{"compound": "the reaction SiBr2CH3* → SiBrCH3* + Br* on Si-terminated Mo3Si(110)", "method": "rev-vdW-DF2", "remark": "not checked against measurements", "ΔE_rxn (species adsorbed separately) [eV]": -0.01}
{"compound": "bare W(110)", "system": "ordered monolayer of the phosphonic acid C6H7O3P (R-PO(OH)2 → RPO3H* + ½ H2, R = phenyl), 4.04 molecules per nm², 2 per cell", "method": "BEEF-vdW on rev-vdW-DF2 geometries", "remark": "not checked against measurements", "energy change per molecule on reaction of the gas with the uncoated surface (negative if energy is released) [eV]": -2.51, "bare-surface work function Φ_0 [eV]": 5.07}
{"compound": "reaction Ru(Me-amd)(CO)* → Ru(CO)* + Me-amd* on Al-terminated RuAl(100)", "system": "Me-amd: N,N'-dimethylacetamidinate", "method": "RPBE//rev-vdW-DF2", "remark": "this method puts whole depositions too far uphill", "ΔE_rxn (species adsorbed separately) [eV]": -0.52}
{"compound": "tetragonal (P42/nmc) ZrO2 with Ba on 6.25% of the cation sites and W on 6.25% of the cation sites", "system": "stress-free, one quasi-random Zr28Ba2W2O64 cell", "method": "r²SCAN", "remark": "not checked against measurements; the tetragonal cell is distorted, and is tetragonal only on average", "ε_∞ (mean)": 5.05}
{"compound": "electron-induced ion-pair dissociation of gaseous AlCl₂(AsH₃) into AsH₃⁺ and AlCl₂⁻", "method": "CCSD(T)//ωB97X-D3(BJ)", "remark": "not checked against measurements", "thermodynamic energy threshold E_thr at 0 K [eV]": 7.73}
{"compound": "aqueous conversion of [MoO2(C6H5O2)2] (distorted octahedral, singlet, ligand bound by 2 phenolic O and 2 phenolic OH, protonated at coordinated phenolic O ×2) to [MoO2(C6H5O2)(C6H6O2)(OH)] (octahedral, singlet, ligand bound by 1 phenolic O and 2 phenolic OH, protonated at coordinated phenolic O ×2 and phenolic O)", "system": "balanced by liquid water; ligand, in any protonation state: catecholate", "method": "LC-ωPBE-D3(BJ)/SMD//B3LYP-D4 with no outer waters", "remark": "not checked against measurements", "standard Gibbs free energy change at 25 °C [kJ/mol]": 17.0}
{"compound": "reaction Cu(P(CH3)3)(Cp)* + O* → Cu(cyclo[CCHCHCHCH])(P(CH3)3)* + OH* on Cu(111)", "method": "rev-vdW-DF2", "remark": "this method missed its lab check; a lower minimum lies just before the saddle", "barrier height from the separately adsorbed reactants [eV]": 0.26}
{"compound": "gas-phase dissociative ionization e⁻ + B(NMe2)2 → B(NMe2)⁺ + NMe2 + 2 e⁻", "method": "CCSD(T)//ωB97X-D3(BJ)", "remark": "not checked against measurements", "thermodynamic energy threshold E_thr at 0 K [eV]": 11.64}
{"compound": "osmium", "space_group": "P6₃/mmc", "system": "free-standing 0.95 nm diameter [10-10] nanowire, longitudinal transport at 300 K, 24 atoms per period", "method": "r²SCAN", "remark": "not checked against measurements; magnetic here, unlike the bulk, perhaps spuriously; functionals differ widely on its moments", "ballistic conductance [G₀]": 4.95, "ballistic conductance per unit area [×10¹⁵ S/m²]": 0.540, "ballistic conductance per unit area normalised by its bulk value": 0.481, "fraction of bulk conductivity at the same constant scattering time": 0.207, "majority-spin fraction of the ballistic conductance [%]": 58}
{"compound": "monoclinic zirconium oxide", "system": "pair made of the oxygen vacancy and a chlorine-for-oxygen substitution, charge -2, spin 1/2, on the O site with 4 Zr at a mean 2.21 Å and the O site with 3 Zr at a mean 2.09 Å, about C1 symmetry, nucleus: Zr with 6 O at 2.08 to 2.28 Å, 3.28 Å from the atom with the most spin", "method": "PBEsol on HSE06 geometries", "remark": "hardly checked against measurements for such a metal; the orbital term is left out, and may be large; the isotropic part lacks core polarization", "⁹¹Zr dipolar hyperfine term T (A∥ = a_iso + 2T) [MHz]": 3.76}
{"compound": "strained Si₀.₇₅Ge₀.₂₅(001)-(2×1):H, lattice-matched in plane to Si (−1.0%), with the reaction site excluded from the H coverage", "system": "reaction Si2H6(g) → SiH3* + SiH3* (dissociative adsorption; SiH3 goes to the Si atom and SiH3 to the Ge atom) at the two atoms of one dimer (bare Si and bare Ge), cell cross-section 2.36 nm² parallel to the surface", "method": "transition-state theory on ωB97M-V//r2SCAN+rVV10", "remark": "r2SCAN+rVV10 missed its lab check on barriers; one random arrangement of the alloy", "log10 of the reaction rate per free site in s⁻¹ from the gas at 1 Torr and 400 °C": -0.2, "log10 of the reaction rate per free site in s⁻¹ from the gas at 1 Torr and 600 °C": 0.3, "log10 of the reaction rate per free site in s⁻¹ from the gas at 1 Torr and 800 °C": 0.7, "log10 of the reaction rate per free site in s⁻¹ from the gas at 1 Torr and 1000 °C": 1.0, "log10 of the rate coefficient in s⁻¹ for crossing the barrier out of the adsorbed state at 400 °C": 6.5, "log10 of the rate coefficient in s⁻¹ for crossing the barrier out of the adsorbed state at 600 °C": 7.9}
{"compound": "monoclinic (P21/c) ZrO₂ with La on 6.25% and Ti on 3.12% of cation sites and compensating vacancies on 1.56% of O sites", "system": "zero external stress, random alloy modelled by one Zr₂₉La₂TiO₆₃ SQS", "method": "r2SCAN+rVV10", "average QTAIM atomic charge of La [e]": 2.15, "average QTAIM atomic charge of Zr [e]": 2.68, "average QTAIM atomic charge of Ti [e]": 2.31, "average QTAIM atomic charge of O [e]": -1.34}
{"compound": "gas-phase dissociation AlBr3(NCMe) → AlBr3 + MeCN", "system": "NCMe: acetonitrile", "method": "r2SCAN-D4//ωB97X-D3(BJ)", "remark": "not checked against measurements", "bond dissociation energy (BDE) at 0 K [eV]": 1.23}
{"compound": "amorphous HfO₂ sandwiched between TiN(001) electrodes with 5.2 additional O atoms/nm²", "system": "O atom (bonded to 4 Hf at 2.19 to 2.32 Å; 3.4 Å from the defect's centre; 4.9 Å into the amorphous HfO2 from the electrode's outer plane) at N on O's site (2.1 Å into the amorphous HfO2 from the electrode's outer plane) in a stack", "method": "r2SCAN ΔSCF", "remark": "atoms' shifts narrowly missed their lab check; one small model of the interface; the stack has a lower, rebuilt form", "O 1s core-level shift (CLS) referenced to the same atom in the defect-free cell [eV]": -0.14}
{"compound": "hydroxylated (101) surface of α-cristobalite SiO₂, 4.9 OH nm⁻², all single silanols", "system": "reaction O-SiMe3* + H → O-SiMe2* + CH4 (ligand's removal by a hydrogen atom; following O-H* + SiMe3(NMe2) → O-SiMe3* + HNMe2; the grafted Si is bonded to one O of the surface), cell cross-section 1.63 nm² parallel to the surface", "method": "HSE06-D3(BJ)//r2SCAN+rVV10", "remark": "not checked against measurements", "adsorption energy prior to reaction, negative for binding [eV]": -0.01, "energy of reaction between isolated reactants and isolated products [eV]": -0.58, "energy of the adsorbed products relative to the separated reactants, before desorption [eV]": -0.76, "ΔE_des of the gaseous product [eV]": 0.18}
{"compound": "perovskite SrHfO3 with 1 Al for Hf and 1 Ta for Hf in 8 formula units", "system": "lowest arrangement found, stress-free, space group P-1, pseudocubic axes a ≤ b ≤ c", "method": "GGA-PBEsol", "remark": "the same calculation in PBEsol on the r2SCAN+rVV10 structure missed its lab check", "optical dielectric constant along the a axis": 4.46, "optical dielectric constant along the b axis": 4.46, "ε^∞_cc": 4.47}